When BaAlGeH (space group P3m1) is calculated with GGA-PBEsol, the heat of formation is -0.57 eV/atom.
We ran r²SCAN on the (001) surface of Mg26CrO27 (space group I4/mmm) and found that its surface energy γ is 1.06 J/m².
When Sr2CuO2I(0001) (space group R-3m) is calculated with r2SCAN+rVV10, the ionization potential (IP) is 6.18 eV.
We ran r²SCAN on the (112) surface of Y2Ir2Ga (space group Immm) and found that its work function is 3.52 eV.
When the (001) surface of Y2Ir2Al (space group Immm) is calculated with r²SCAN, the work function is 2.61 eV.
We ran r²SCAN on the (110) surface of LaMg2Ga2 (space group P4/mmm) and found that its work function is 3.57 eV.
We ran r2SCAN+rVV10 on Ce2AsSe (space group P4/mmm) and found that its average volume per atom is 27.6 A^3/atom.
When LuGaCl (space group P-3m1) is calculated with r2SCAN+rVV10, the interlayer sliding barrier is 1.61 meV/Å^2 and the interlayer slip barrier (harder-to-shear interface if there are two) is 1.61 meV/Å^2.
When the (110) surface of HfCu2Zn (space group Fm-3m) is calculated with r2SCAN+rVV10, the work function is 4.27 eV.
We ran r²SCAN on KTlO2 (space group R-3m) and found that its particle elongation (Gibbs–Wulff construction) is 1.08, its flatness of the crystal's equilibrium form is 1, its proportion of the equilibrium particle surface occupied by the dominant facet type is 94 %, its average surface energy of the equilibrium crystal shape is 0.44 J/m², its formation energy ΔEf for a 5 nm crystallite is -1.118 eV/atom and its Wulff shape sphericity Ψ is 0.82.
When the (110) surface of Zn16SbS15 (space group I-43m) is calculated with r²SCAN, the surface energy γ is 0.46 J/m².
When Sr2AuO2I (space group R-3m) is calculated with r2SCAN+rVV10, the heat of formation is -2.10 eV/atom.
We ran r2SCAN+rVV10 on LiRhIn2(110) (space group Fm-3m) and found that its work function is 4.19 eV.
When Ba2AuO2Br(10-14) (space group R-3m) is calculated with r2SCAN+rVV10, the surface energy γ is 0.49 J/m².
We ran r2SCAN+rVV10 on D022-ScAl3 and found that its net spin moment is 0.00 μB per atom.
When Lu2Ir2Al (space group Immm) is calculated with r²SCAN, the net spin moment is 0.00 μB per atom.